Computed values

| crystal | space group | system | theory | remark | result |
|---|---|---|---|---|---|
| an extra Cu atom in amorphous Si2N2O | - | charge 0, mean over cells | r²SCAN | a learned potential made the glass; charge or spin leaves the guest in some cells; an electronic state is unsure; the guest binds to a flaw of the glass in some cells | Bader atomic charge of Cu at the migration starting point 0.51 e; M_tot (initial state of migration) 1 μ_B; dNN(Cu) in the initial state of migration 1.99 angstrom; distortion energy of the amorphous matrix in the initial state of migration 2.07 eV |
| adsorbate-free Cu(111) | - | surface Cu atom (bonded to 9 Cu, and to C and Fe of the adsorbate; level with the adsorbate-free surface's top heavy atom; one of 2 alike) beside reacted Fe(CO)5 (split into C4FeO4 (on Cu) and CO (on Cu)), coverage 1.14 per nm² | r2SCAN on r2SCAN+rVV10 geometries | other products may be lower | initial-state Bader charge of Cu (no core hole) 0.04 e; Bader charge on Cu in the core-hole state, including the charge of the hole 0.54 e |
| interstitially incorporated Cu in amorphous WSi2 | - | relaxed from the largest voids, mean over sites | r²SCAN | a learned potential made the glass | atoms-in-molecules (AIM) charge on Cu at the saddle of the easiest diffusion jump -0.23 e; volume enclosed by the zero-flux surfaces around Cu at the lowest-barrier hop's saddle point 12.8 Å3; local magnetic moment of Cu at the transition state of the lowest-barrier jump 0.0 μ_B; distance from Cu to its nearest atom at the easiest hop's saddle 2.27 angstrom |
| cubic Ta | Im-3m, No. 229 | diffusion of interstitial copper | r²SCAN | - | QTAIM charge of Cu in the ground-state configuration -1.14 e; magnetic moment of the copper atom in the minimum-energy configuration 0.0 μ_B; ground-state relaxation volume 18.7 Å3; shortest Cu–Ta interatomic distance in the most stable configuration 2.25 angstrom |
| cubic CoSi2 | Fm-3m, No. 225 | diffusion of interstitial copper | r²SCAN | - | QTAIM charge of Cu in the ground-state configuration -0.74 e; magnetic moment of the copper atom in the minimum-energy configuration 0.0 μ_B; ground-state relaxation volume 6.3 Å3; shortest Cu–Si interatomic distance in the most stable configuration 2.39 angstrom; shortest Cu–Co interatomic distance in the most stable configuration 2.54 angstrom |
| interstitially incorporated Cu in amorphous HfO2 | - | charge +1, mean over cells | r²SCAN | a learned potential made the glass | Bader charge of Cu at the highest-energy point of the migration path 0.63 e; net spin moment at the migration saddle point 0 μ_B; dNN(Cu) at the migration transition state 1.87 angstrom; host strain energy at the saddle point of the hop 1.06 eV |
| WC | P-6m2 | interstitial Cu | r²SCAN | - | net Bader charge of copper -0.20 e; atomic magnetic moment of copper 0.0 μ_B; relaxation volume 13.2 Å3; minimum Cu-C distance 1.84 angstrom; minimum Cu-W distance 2.33 angstrom |
| an extra Cu atom in amorphous SiO2 of ordinary density, built by bond switching | - | charge +1, mean over cells' lowest sites | r²SCAN | the glass is a bond-switching model | Cu Bader charge 0.75 e; net spin magnetization 0 μ_B |
| an extra Cu atom in amorphous Ta4N5 | - | relaxed from the largest voids, mean over sites | r²SCAN | a learned potential made the glass | Cu Bader charge at the local minimum 0.26 e; Bader volume of Cu at rest 12.7 Å3; magnetic moment of Cu at its equilibrium site 0.0 μ_B; first-neighbour distance of the Cu atom at its local energy minimum 1.97 angstrom |
| cuprite Cu2O | - | chlorine–vacancy complex (Cl_O–Va_O), charge +1, atom: Cu with 1 Cl at 2.28 Å and 3 Cu at 2.38 to 2.39 Å, 1.2 Å from the defect | r²SCAN | - | ground-state partial charge on copper from Bader analysis 0.15 e; Δq_Bader(Cu) relative to the pristine bulk -0.40 e |
| interstitially incorporated Cu in amorphous GeSe | - | charge +1, mean over cells | r²SCAN | a learned potential made the glass | Bader charge of Cu at the highest-energy point of the migration path 0.39 e; net spin moment at the migration saddle point 0 μ_B; dNN(Cu) at the migration transition state 2.33 angstrom; host strain energy at the saddle point of the hop 0.36 eV |
| cubic AlRu | Pm-3m, No. 221 | copper diffusion by exchange with a vacancy, on Ru's site, paired with a vacancy of Ru | r²SCAN | - | QTAIM charge of Cu in the ground-state configuration -0.74 e; magnetic moment of the copper atom in the minimum-energy configuration 0.0 μ_B; ground-state relaxation volume -2.0 Å3; shortest Cu–Al interatomic distance in the most stable configuration 2.61 angstrom; shortest Cu–Ru interatomic distance in the most stable configuration 2.89 angstrom |
| extra Cu atom in porous organosilicate glass (SiCOH) with two methyl groups to three Si | - | charge -1, mean over cells' lowest sites | r²SCAN | the glass is a bond-switching model | Cu Bader charge 0.16 e; net spin magnetization 0 μ_B |
| AlP | F-43m | interstitial Cu at the intrinsic stacking fault on (111), charge +1 | r2SCAN (VASP) | - | Bader charge on Cu at the most stable fault site 0.0 e; distance from Cu to its nearest P neighbour at the most energetically favourable site in the fault 2.272 angstrom; Bader charge on Cu in the bulk-like region far from the fault 0.2 e; d_min(Cu–P) far from the fault 2.386 angstrom |
| trigonal Ta2N | P-31m, No. 162 | copper substitutional on tantalum | r²SCAN | - | net Bader charge of copper -0.03 e; atomic magnetic moment of copper 0.0 μ_B; relaxation volume -1.6 Å3; minimum Cu-N distance 2.27 angstrom; minimum Cu-Ta distance 2.70 angstrom |
| one Cu atom on free-standing pristine monolayer 1H-WS2 | - | where it lands | r2SCAN+rVV10 | - | Cu Bader charge 0.35 e; Hirshfeld moment on Cu 0.39 μ_B; net spin magnetization 1 μ_B; minimum Cu–S distance 2.25 angstrom; minimum Cu–W distance 2.84 angstrom |
| tetragonal Mo2N | I41/amd, No. 141 | diffusion of interstitial copper | r²SCAN | - | QTAIM charge of Cu in the ground-state configuration -0.61 e; magnetic moment of the copper atom in the minimum-energy configuration 0.0 μ_B; ground-state relaxation volume 13.4 Å3; shortest Cu–Mo interatomic distance in the most stable configuration 2.30 angstrom; shortest Cu–N interatomic distance in the most stable configuration 2.87 angstrom |
| Ta4N5 | I4/m | Cu on N's site, the lowest of the inequivalent sites | r²SCAN | - | net Bader charge of copper 0.04 e; atomic magnetic moment of copper 0.0 μ_B; relaxation volume 2.6 Å3; minimum Cu-N distance 2.26 angstrom; minimum Cu-Ta distance 2.62 angstrom |
| interstitially incorporated Cu in amorphous HfSiO4 | - | charge +2, mean over cells' lowest sites | r²SCAN | a learned potential made the glass | Cu Bader charge 1.24 e; net spin magnetization 1 μ_B |
| tetragonal Ti2CN | I41/amd, No. 141 | Va_Ti-mediated Cu_Ti diffusion, an ordered alloy | r²SCAN | - | QTAIM (Bader) net atomic charge of Cu at the saddle point 0.56 e; Cu magnetic moment at the saddle point 0.0 μ_B; V_rel (saddle point) 5.2 Å3; closest Cu-C contact in the saddle-point configuration 1.91 angstrom; closest Cu-N contact in the saddle-point configuration 2.11 angstrom |
| cubic AlNi | Pm-3m, No. 221 | copper diffusion by exchange with a vacancy, on Al's site, paired with a vacancy of Al | r²SCAN | - | QTAIM (Bader) net atomic charge of Cu at the saddle point 0.10 e; Cu magnetic moment at the saddle point 0.0 μ_B; V_rel (saddle point) -1.1 Å3; closest Cu-Ni contact in the saddle-point configuration 2.29 angstrom |
| extra Cu atom in OSG (SiCOH) in which one quarter of the bridges are CH2 | - | charge +1, mean over cells' lowest sites | r²SCAN | the glass is a bond-switching model | Cu Bader charge 0.72 e; net spin magnetization 0 μ_B |
| an extra Cu atom in amorphous As2Se3 | - | charge 0, mean over cells | r²SCAN | a learned potential made the glass; charge or spin leaves the guest in some cells | Bader charge of Cu at the highest-energy point of the migration path 0.45 e; net spin moment at the migration saddle point 1 μ_B; dNN(Cu) at the migration transition state 2.33 angstrom; host strain energy at the saddle point of the hop 1.14 eV |
| Cu interstitial in hydrogenated amorphous silicon nitride (a-SiN:H, 20 at.% H) | - | charge -1, mean over cells' lowest sites | r²SCAN | the glass is a bond-switching model; the guest binds to a flaw of the glass in some cells | Cu Bader charge 0.33 e; net spin magnetization 0 μ_B |
| Cu-for-Zr substitution in amorphous Zr41Si11N48 | - | mean over sites | r²SCAN | a learned potential made the glass | Cu Bader charge 0.44 e; V_Bader(Cu) 13.5 Å3; on-site magnetic moment of Cu 0.0 μ_B; shortest Cu–X distance (X = any atom) 1.98 angstrom |
| cubic HfC | Fm-3m, No. 225 | copper diffusion by exchange with a vacancy, on Hf's site, paired with a vacancy of Hf | r²SCAN | - | QTAIM (Bader) net atomic charge of Cu at the saddle point 0.41 e; Cu magnetic moment at the saddle point 0.0 μ_B; V_rel (saddle point) 3.9 Å3; closest Cu-C contact in the saddle-point configuration 1.94 angstrom |
| an extra Cu atom in amorphous Ni55W45 | - | relaxed from the largest voids, mean over sites | r²SCAN | a learned potential made the glass | atoms-in-molecules (AIM) charge on Cu at the saddle of the easiest diffusion jump -0.23 e; volume enclosed by the zero-flux surfaces around Cu at the lowest-barrier hop's saddle point 11.7 Å3; local magnetic moment of Cu at the transition state of the lowest-barrier jump 0.0 μ_B; distance from Cu to its nearest atom at the easiest hop's saddle 2.25 angstrom |
| one Cu atom on free-standing monolayer 1T-HfS2 with one S vacancy in the upper face | - | where it lands from below | r2SCAN+rVV10 | - | Cu Bader charge 0.36 e; Hirshfeld moment on Cu 0.01 μ_B; net spin magnetization 1 μ_B; minimum Cu–S distance 2.17 angstrom; minimum Cu–Hf distance 2.83 angstrom |
| an extra Cu atom in amorphous SiOCN with 11% H | - | charge +2, mean over cells' lowest sites | r²SCAN | the glass is a bond-switching model | Cu Bader charge 0.98 e; net spin magnetization 1 μ_B |
| an extra Cu atom in phosphosilicate glass with one P to eight Si | - | charge 0, mean over cells | r²SCAN | the glass is a bond-switching model | Bader charge of Cu at the highest-energy point of the migration path 0.41 e; net spin moment at the migration saddle point 1 μ_B; dNN(Cu) at the migration transition state 2.32 angstrom; host strain energy at the saddle point of the hop 1.51 eV |
| cubic TaC | Fm-3m, No. 225 | copper substitutional on carbon | r²SCAN | - | net Bader charge of copper -1.08 e; atomic magnetic moment of copper 0.0 μ_B; relaxation volume 8.5 Å3; minimum Cu-Ta distance 2.41 angstrom |
| cubic TiN | Fm-3m, No. 225 | copper diffusion by exchange with a vacancy, on Ti's site, paired with a vacancy of Ti | r²SCAN | - | QTAIM charge of Cu in the ground-state configuration 0.76 e; magnetic moment of the copper atom in the minimum-energy configuration 0.0 μ_B; ground-state relaxation volume -2.7 Å3; shortest Cu–N interatomic distance in the most stable configuration 2.01 angstrom |